gaseous HNEtMe, name: ethylmethylamine by binary-encounter-Bethe (BEB) theory on G0W0 levels//ωB97X-D3(BJ) (remark: this method missed its lab check) → maximum total electron ionization cross section σ_max 11.7 Å²
gaseous PtS2, name: platinum disulfide by binary-encounter-Bethe (BEB) theory on G0W0 levels//ωB97X-D3(BJ) (remark: not checked against measurements; spin-contaminated) → maximum total electron ionization cross section σ_max 13.8 Å², electron energy at the ionization cross section maximum 67 eV
gaseous BCl2(NHMe), name: dichloro(methylamino)borane by binary-encounter-Bethe (BEB) theory on Hartree-Fock orbitals with an ωB97M-V threshold (remark: this method missed its lab check) → maximum total electron ionization cross section σ_max 12.5 Å²
gaseous Mg(SMe)2, name: bis(methanethiolato)magnesium by binary-encounter-Bethe (BEB) theory on Hartree-Fock orbitals with an ωB97M-V threshold (remark: this method missed its lab check) → maximum total electron ionization cross section σ_max 16.8 Å²
gaseous SiMe3Br, name: bromotrimethylsilane by binary-encounter-Bethe (BEB) theory on Hartree-Fock orbitals with an ωB97M-V threshold (remark: this method missed its lab check) → maximum total electron ionization cross section σ_max 15.9 Å²
gaseous PCl2(NEtMe), name: dichloro(ethylmethylamino)phosphine by binary-encounter-Bethe (BEB) theory on G0W0 levels//ωB97X-D3(BJ) (remark: this method missed its lab check) → maximum total electron ionization cross section σ_max 21.4 Å²
gaseous MoF3Cl2, name: dichlorotrifluoromolybdenum by binary-encounter-Bethe (BEB) theory on G0W0 levels//ωB97X-D3(BJ) (remark: not checked against measurements) → maximum total electron ionization cross section σ_max 14.0 Å², electron energy at the ionization cross section maximum 90 eV
gaseous TaFCl4, name: tetrachlorofluorotantalum by binary-encounter-Bethe (BEB) theory on G0W0 levels//ωB97X-D3(BJ) (remark: not checked against measurements) → maximum total electron ionization cross section σ_max 18.1 Å², electron energy at the ionization cross section maximum 75 eV
gaseous RuCpH, name: (cyclopentadienyl)hydridoruthenium by binary-encounter-Bethe (BEB) theory on G0W0 levels//ωB97X-D3(BJ) (remark: not checked against measurements) → maximum total electron ionization cross section σ_max 20.0 Å², electron energy at the ionization cross section maximum 70 eV
gaseous SbFCl2, name: dichlorofluoroantimony by binary-encounter-Bethe (BEB) theory on G0W0 levels//ωB97X-D3(BJ) (remark: this method missed its lab check) → maximum total electron ionization cross section σ_max 11.6 Å²
gaseous SiH(NMe2)3, name: tris(dimethylamino)silane (3DMAS) by binary-encounter-Bethe (BEB) theory on Hartree-Fock orbitals with an ωB97M-V threshold (remark: this method missed its lab check) → maximum total electron ionization cross section σ_max 26.3 Å²
gaseous SiMe2(NMe2), name: (dimethylamido)dimethylsilicon by binary-encounter-Bethe (BEB) theory on G0W0 levels//ωB97X-D3(BJ) (remark: this method missed its lab check) → maximum total electron ionization cross section σ_max 19.0 Å²
gaseous BFCl2, name: dichlorofluoroborane by binary-encounter-Bethe (BEB) theory on Hartree-Fock orbitals with an ωB97M-V threshold (remark: this method missed its lab check) → maximum total electron ionization cross section σ_max 8.05 Å²
gaseous AlH(NH2)2, name: diamidohydridoaluminium by binary-encounter-Bethe (BEB) theory on G0W0 levels//ωB97X-D3(BJ) (remark: this method missed its lab check) → maximum total electron ionization cross section σ_max 9.08 Å²
gaseous HNsBu2, name: di-sec-butylamine by binary-encounter-Bethe (BEB) theory on G0W0 levels//ωB97X-D3(BJ) (remark: this method missed its lab check) → maximum total electron ionization cross section σ_max 26.3 Å²
gaseous Ni(CO)(PF3), name: carbonyl(trifluorophosphine)nickel by binary-encounter-Bethe (BEB) theory on G0W0 levels//ωB97X-D3(BJ) (remark: not checked against measurements) → maximum total electron ionization cross section σ_max 13.8 Å², electron energy at the ionization cross section maximum 110 eV
gaseous RuO2I, name: iododioxoruthenium by binary-encounter-Bethe (BEB) theory on G0W0 levels//ωB97X-D3(BJ) (remark: not checked against measurements) → maximum total electron ionization cross section σ_max 12.7 Å², electron energy at the ionization cross section maximum 76 eV
gaseous GaCpCl2, name: dichloro(cyclopentadienyl)gallium by binary-encounter-Bethe (BEB) theory on G0W0 levels//ωB97X-D3(BJ) (remark: this method missed its lab check) → maximum total electron ionization cross section σ_max 21.1 Å²
gaseous Ta(NMe2), name: (dimethylamido)tantalum by binary-encounter-Bethe (BEB) theory on G0W0 levels//ωB97X-D3(BJ) (remark: not checked against measurements) → maximum total electron ionization cross section σ_max 16.4 Å², electron energy at the ionization cross section maximum 60 eV
gaseous SnFCl2, name: dichlorofluorotin by binary-encounter-Bethe (BEB) theory on G0W0 levels//ωB97X-D3(BJ) (remark: this method missed its lab check) → maximum total electron ionization cross section σ_max 11.2 Å²
gaseous BMe(OEt), name: ethoxo(methyl)boron by binary-encounter-Bethe (BEB) theory on Hartree-Fock orbitals with an ωB97M-V threshold (remark: this method missed its lab check) → maximum total electron ionization cross section σ_max 11.6 Å²
gaseous Al(NMe2), name: (dimethylamido)aluminium by binary-encounter-Bethe (BEB) theory on G0W0 levels//ωB97X-D3(BJ) (remark: this method missed its lab check) → maximum total electron ionization cross section σ_max 12.3 Å²
gaseous InMe3(CO), name: carbonyltrimethylindium by binary-encounter-Bethe (BEB) theory on G0W0 levels//ωB97X-D3(BJ) (remark: this method missed its lab check) → maximum total electron ionization cross section σ_max 17.6 Å²
gaseous Si(SiH3)2, name: bis(silyl)silicon by binary-encounter-Bethe (BEB) theory on Hartree-Fock orbitals with an ωB97M-V threshold (remark: this method missed its lab check) → maximum total electron ionization cross section σ_max 13.1 Å²
gaseous Ga(OH)3, name: trihydroxogallium by binary-encounter-Bethe (BEB) theory on Hartree-Fock orbitals with an ωB97M-V threshold (remark: this method missed its lab check) → maximum total electron ionization cross section σ_max 7.93 Å²
gaseous MnI(CO)3, name: tricarbonyliodomanganese by binary-encounter-Bethe (BEB) theory on G0W0 levels//ωB97X-D3(BJ) (remark: not checked against measurements; a ground state's spin is unsure) → maximum total electron ionization cross section σ_max 17.1 Å², electron energy at the ionization cross section maximum 87 eV
gaseous Mo(EtCp)(CO)(NO), name: carbonyl(ethylcyclopentadienyl)(nitrosyl)molybdenum by binary-encounter-Bethe (BEB) theory on G0W0 levels//ωB97X-D3(BJ) (remark: not checked against measurements) → maximum total electron ionization cross section σ_max 30.4 Å², electron energy at the ionization cross section maximum 76 eV
gaseous WBr6, name: tungsten hexabromide by binary-encounter-Bethe (BEB) theory on G0W0 levels//ωB97X-D3(BJ) (remark: not checked against measurements) → maximum total electron ionization cross section σ_max 31.8 Å², electron energy at the ionization cross section maximum 60 eV
gaseous Pd(CO), name: carbonylpalladium by binary-encounter-Bethe (BEB) theory on G0W0 levels//ωB97X-D3(BJ) (remark: not checked against measurements) → maximum total electron ionization cross section σ_max 10.4 Å², electron energy at the ionization cross section maximum 82 eV
gaseous Ga(acac), name: (acetylacetonato)gallium by binary-encounter-Bethe (BEB) theory on G0W0 levels//ωB97X-D3(BJ) (remark: this method missed its lab check) → maximum total electron ionization cross section σ_max 18.9 Å²
gaseous SbHMe, name: hydrido(methyl)antimony by binary-encounter-Bethe (BEB) theory on G0W0 levels//ωB97X-D3(BJ) (remark: this method missed its lab check) → maximum total electron ionization cross section σ_max 8.94 Å²
gaseous Mo(C2H4)(CO)3, name: tricarbonyl(ethylene)molybdenum by binary-encounter-Bethe (BEB) theory on G0W0 levels//ωB97X-D3(BJ) (remark: not checked against measurements) → maximum total electron ionization cross section σ_max 21.6 Å², electron energy at the ionization cross section maximum 78 eV